At the PBEsol level, WMo2Ru3(11-20) surface (space group P-6m2) (6.9 Å thick) shows a γ_surf of 3.1 J/m².
At the r2SCAN+SOC level, Ta2RuAl3(10-10) surface (space group P6_3/mmc) (13.3 Å thick) (remark: doubtful: it includes the strain energy of another functional's geometry) shows a γ_surf of 2.0 J/m².
At the r2SCAN+rVV10+SOC level, RbK2I3(100) surface (space group Immm) (10.0 Å thick) (remark: doubtful: it includes the strain energy of another functional's geometry) shows a γ_surf of 0.2 J/m².
At the PET-MAD-S 1.6 (machine-learned potential) level, Pd7Ag6(10-11) surface (space group R-3m) (8.8 Å thick) shows a γ_surf of 1.2 J/m².
According to optB88-vdW, Sr2As(100) surface (space group I4/mmm) (11.9 Å thick) (remark: doubtful: it includes the strain energy of another functional's geometry) has a γ_surf of 0.6 J/m².
According to vdW-DF2, the (101) surface of Ba4CaZn (space group P4/mmm) (8.0 Å film) (remark: doubtful: it includes the strain energy of another functional's geometry) has a γ_surf of 0.4 J/m².
At the r2SCAN level, Y8Zn2In(010) surface (space group C2/m) (7.7 Å thick) shows a γ_surf of 1.0 J/m².
According to vdW-DF-cx, beta-SrHN(010) surface (3.9 Å thick) (remark: doubtful: it includes the strain energy of another functional's geometry) has a γ_surf of 0.7 J/m².